Simulation summary

Li2Zn (#139)
functional: DFT-PBE
volume: 16.5 Å³ per atom

ScGa2AlN4 (#111)
functional: DFT-r2SCAN
volume: 11.9 Å³ per atom

TiSi3O8 (#160), -3% uniaxial strain along [1-100]
functional: DFT-PBEsol
volume: 18.6 Å³ per atom

YScO3 (#194), +1.6% uniaxial strain along [1-100]
functional: DFT-PBEsol
volume: 13.4 Å³ per atom

IrCo2Ga3 (#123), at 3 GPa
functional: DFT-PBEsol
volume: 12.1 Å³ per atom

Sm3Ru4Fe4B6 (#69)
functional: DFT-PBE
volume: 13.0 Å³ per atom

BaSrTi2O6 (#225)
functional: rigid-ion Morse (force field)
volume: 12.5 Å³ per atom

Au3La (#123)
functional: PET-OMAD-S (machine-learned potential)
volume: 21.8 Å³ per atom